DFT results

When ZnSnAsP in R3m, no. 160 (at 300 K) is calculated with r2SCAN, the frequency below which heat is carried (50%) is 45 cm-1 and the frequency below which heat is carried (90%) is 88 cm-1.

When cobalt diphosphide in P2₁/c, no. 14 (at 300 K) is calculated with r2SCAN, the frequency below which heat is carried (50%) is 150 cm-1 and the frequency below which heat is carried (90%) is 264 cm-1.

When Gd₃CuGeS₇ in P6₃, no. 173 (at 300 K) is calculated with r2SCAN, the frequency below which heat is carried (50%) is 36 cm-1 and the frequency below which heat is carried (90%) is 76 cm-1.

We ran r2SCAN on HfNH in F-43m (at 300 K) and found that its frequency below which heat is carried (50%) is 109 cm-1 and its frequency below which heat is carried (90%) is 168 cm-1.

We ran r2SCAN on lanthanum yttrium vanadium oxide (LaYV₂O₈) in I4̄m2, no. 119 (at 600 K) and found that its frequency below which heat is carried (50%) is 61 cm-1 and its frequency below which heat is carried (90%) is 184 cm-1.

We ran r2SCAN on yttrium manganese sulfide (Y₂MnS₄) in Fd3̄m, no. 227 (at 600 K) and found that its frequency below which heat is carried (50%) is 34 cm-1 and its frequency below which heat is carried (90%) is 99 cm-1.

We ran r2SCAN on Y₆SeO₁₂ in R3̄, no. 148 (at 300 K) and found that its frequency below which heat is carried (50%) is 72 cm-1 and its frequency below which heat is carried (90%) is 163 cm-1.

When SrGe₄O₉ in P321, no. 150 (at 300 K) is calculated with r2SCAN, the frequency below which heat is carried (50%) is 101 cm-1 and the frequency below which heat is carried (90%) is 341 cm-1.

When tungsten molybdenum sulfide (W₃MoS₈) in P6̄m2, no. 187 (at 600 K) is calculated with r²SCAN+rVV10, the frequency below which heat is carried (50%) is 111 cm-1 and the frequency below which heat is carried (90%) is 150 cm-1.

When Cu3Au-type VIr₃ (at 600 K) is calculated with r2SCAN, the frequency below which heat is carried (50%) is 118 cm-1 and the frequency below which heat is carried (90%) is 199 cm-1.

When rubidium lead thorium telluride (Rb₂PbTh₂Te₆) in C2/m, no. 12 (at 300 K) is calculated with r²SCAN+rVV10, the frequency below which heat is carried (50%) is 24 cm-1 and the frequency below which heat is carried (90%) is 58 cm-1.

When PrV₂O₆(IO₃) in Pbcm, no. 57 (at 600 K) is calculated with r2SCAN, the frequency below which heat is carried (50%) is 71 cm-1 and the frequency below which heat is carried (90%) is 558 cm-1.